Within HSE, P_{N} (site 1 of 4) in Ba2TaN3 in C2/c (1 in 12) is found to have a cell length a of 6.488 Å, a lattice constant b of 11.73 Å, a length of lattice vector c of 13.54 Å, an average of the 2 shortest interatomic distances from the doping site of 2.392 Å and a volumetric strain based on volume per atom of 6.114 %.
Within rMS-RPBEl, the (010) surface of Zr2AlSi2 in C2/c (10.4 Å film) (remark: doubtful: it includes the strain energy of another functional's geometry) is found to have a surface energy σ of 1.63 J m-2.
Within vdW-DF3-opt1, Zn_{Sc} in AlB2-type ScB2 (1 in 8) is found to have an electronic DOS in a window of about ±0.4 eV centered on the Fermi energy of 0.269 states/eV per atom.
Neutral V_{Ga} (10-fold site) in BaIr2PdGa4 in R-3m (32-atom cell) was studied in GGA-PBEsol, where its electronic DOS in a window of about ±0.4 eV centered on the Fermi energy equals 0.412 states/eV per atom.
the ZnVO3(001) surface in P-1 (19.9 Å film) was studied in HSE, where its ionization energy equals 6.63 eV.
Within r²SCAN, SrPd3Cu2 in P6/mmm is found to have a cell length a of 5.458 Å, a length of lattice vector c of 4.068 Å, a ρ of 8.446 g cm⁻³, an avg. NN distance rNN of 2.670 Å and an average distance from Cu to its 6 nearest neighbors of 2.573 Å.
Within r²SCAN, neutral Kr_{i} in FrSrF3 in Pm-3m (35-atom cell, from the pure elements) is found to have a formation enthalpy of 2.02 eV.
the MnPt2Zn8(001) surface in Immm (10.5 Å film) was studied in GGA-PBEsol (remark: not the ground state), where its electronic DOS in a window of about ±0.2 eV centered on the Fermi energy equals 0.449 states/eV per atom and its largest atomic spin magnetic moment equals 2.929 μ_B.
Neutral V_{Ge} (next to 2 C and 2 Si) in Ge5Si9C2 in Pmm2 (32-atom cell, from the pure elements) was studied in r²SCAN, where its formation enthalpy equals 2.72 eV.
Pb_{Ag} in Ca2AgAl7 in P4mm (1 in 4) was studied in r²SCAN (remark: doubtful), where its substitution energy equals 0.97 eV.
Na_{In} in chalcopyrite AgInS2 (1 in 8) was studied in r²SCAN, where its cell length a equals 5.834 Å, its length of lattice vector c equals 11.60 Å, its average of the 4 shortest interatomic distances from the doping site equals 2.662 Å and its volumetric strain based on volume per atom equals 0.186 %.
ScBi2S4Cl in C2/m was studied in r2SCAN+D3(BJ)-ATM, where its me* equals 0.80 m0.
A (10-10) surface slab of Na3Ba3As2Bi (about 7 Å thick (on the ordered crystal's own axes), with Ca for the outermost Ba) was studied in HSE, where its ionization energy equals 3.19 eV.
Within HSE, the ScAlO3 perovskite(100) surface in Pnma (7.8 Å film) is found to have a computed energy gap of 4.81 eV.
Within r2SCAN+rVV10, Cr_{Cu} (2-fold site) in paramelaconite (Cu4O3) (1 in 16) (remark: doubtful: differences from other cells or methods may come from unequal k-meshes, smearings or other settings) is found to have a largest atomic spin magnetic moment of 3.271 μ_B.
Within r²SCAN, Ge_{Si} (3-fold site) in Hf3Ni2Si4 in C2/m (1 in 12) is found to have a substitution energy of 0.62 eV.
CoPd4Al5 in P4/mmm was studied in GGA-PBEsol, where its ΔEf equals -0.83 eV/atom.
InGa2B2As5 in R3m was studied in HISS, where its computed largest energy gap near the Fermi level equals 0.377 eV and its computed occupied-unoccupied gap equals 0.377 eV.
the NbNiGe(001) surface in I4/mmm (12.9 Å film) was studied in r²SCAN, where its avg. NN distance rNN equals 2.503 Å, its height difference between the highest and lowest nuclei in the film equals 10.40 Å and its closest atom–atom distance equals 2.406 Å.
LuSbI6 in C2 was studied in rVV10, where its computed minimum direct band gap equals 2.398 eV.
Within r²SCAN, neutral V_{Ge} (site 2 of 3) in MgFe6Ge6 in P6/mmm (39-atom cell, from the pure elements) is found to have a formation enthalpy of 1.47 eV.
Within LDA, Ta2O5 in Cmmm is found to have a computed largest energy gap near the Fermi level of 2.122 eV and a computed occupied-unoccupied gap of 2.122 eV. Measurements on Ta2O5 (phase not stated) find a band gap of 4.2 eV (300 K).
Within PBEsol+SOC, Li2CrO2F in P-3m1 (remark: not the ground state) is found to have a largest atomic spin magnetic moment of 2.802 μ_B and a maximum absolute site-resolved orbital moment m_orb of 0.030 μ_B.
Within r²SCAN, RbCo3O6 in C2/m is found to have an electronic DOS in a window of about ±0.2 eV centered on the Fermi energy of 0.486 states/eV per atom, a degree of spin polarisation around EF of -99.74 %, a Hill shear modulus of 27.15 GPa, a VRH-averaged elastic modulus E of 72.54 GPa, a largest atomic spin magnetic moment of 0.551 μ_B and a Poisson's ratio νH in the Hill approximation of 0.336.